DFT results

| compound | symmetry | case | functional | V_rel(pair) − ΣV_rel(isolated defects) [Å³] | maximum host-atom displacement [angstrom] | partial charge on carbon from Bader analysis [e] | shortest C-Ru interatomic distance [angstrom] | partial charge on nitrogen from Bader analysis [e] | shortest N-Ru interatomic distance [angstrom] |
|---|---|---|---|---|---|---|---|---|---|
| Ru | P63/mmc | interstitial C paired with interstitial N, 96-site supercell, pair separation 3.53 Å, 1 common host neighbor, C coordinated by 6 Ru and N by 6 Ru | DFT-r2SCAN | 0.2 | 0.15 | -0.84 | 1.97 | -1.09 | 1.99 |